| Compound | Symmetry | Case | Functional | Remark | E_f [eV/atom] | experimental value |
|---|---|---|---|---|---|---|
| TiZr2N3 | Immm, No. 71 | - | LDA | doubtful: it includes the strain energy of another functional's geometry | -2.3 | - |
| ZnBe5Hg3Cd3S12 | P31m, No. 157 | - | r2SCAN | - | -0.7 | - |
| Pd3PtSi2Ge2 | Cmc2_1, No. 36 | - | PET-OMat-S (machine-learned potential) | - | -0.5 | - |
| HfTiGe2O8 | I-4m2 | - | SevenNet-l3i5 (machine-learned potential) | - | -2.4 | - |
| SnGeSi2O8 | P1, No. 1 | - | SevenNet-l3i5 (machine-learned potential) | - | -2.1 | - |
| ZrHfCN | P2_1/m, No. 11 | - | PBE | doubtful: it includes the strain energy of another functional's geometry | -1.5 | - |
| Bi2LiKO6 | R32, No. 155 | - | PBEsol+D3 | - | -1.1 | - |
| ZrTiN2 | P4/mmm | - | PBEsol | - | -1.9 | - |
| GaIn2Au3Sb2 | Pmm2, No. 25 | - | PBEsol | doubtful: it includes the strain energy of another functional's geometry | 0.0 | - |
| Na4Br3F | Pm-3m, No. 221 | - | PBE | - | -1.8 | - |
| ScSbSeTe2 | R3m, No. 160 | 2D slab, 1L | MACE-MPA-0 (machine-learned potential) | doubtful: it includes the strain energy of another functional's geometry | -0.8 | - |
| SnTiSi8C10 | R3m, No. 160 | - | r2SCAN+rVV10+SOC | - | -0.1 | - |
| Ta2PdS3Se3 | Cm, No. 8 | 2D slab, 1L | PET-OMat-S (machine-learned potential) | doubtful: it includes the strain energy of another functional's geometry | -0.8 | - |
| zinc-blende AlAs | F-43m, No. 216 | - | PBE+D3(BJ) | - | -0.4 | formation enthalpy -27.8 kcal/mol (298 K) |
| Sn2Ge3Se2Te3 | Cm, No. 8 | - | PBE | doubtful: it includes the strain energy of another functional's geometry | -0.2 | - |
| InAlO3 | Cm | - | MACE-MPA-0+D3(BJ) (machine-learned potential) | - | -2.4 | - |
| Ni2YSi2 | I4/mmm, No. 139 | - | PET-OMat-S (machine-learned potential) | - | -0.9 | - |
| HgCd4MgSeS5 | Cm, No. 8 | - | AM05 | - | -0.7 | - |
| Al4AsSb3 | Amm2 | - | PBEsol+D3 | doubtful: it includes the strain energy of another functional's geometry | -0.2 | - |
| PtCoSi2 | P2_1, No. 4 | - | PBE | doubtful: it includes the strain energy of another functional's geometry | -0.4 | - |
| AlIn3O6 | R3, No. 146 | - | SevenNet-l3i5 (machine-learned potential) | - | -1.9 | - |
| Fe2CoPt2Mn3 | C2/m | - | PBE | - | 0.0 | - |
| ZrSeS2 | Pm, No. 6 | - | r2SCAN+rVV10 | doubtful: it includes the strain energy of another functional's geometry | -1.4 | - |
| Sn4S5Se3 | P3m1 | sheet, 1 layer | LDA | doubtful: it includes the strain energy of another functional's geometry | -0.4 | - |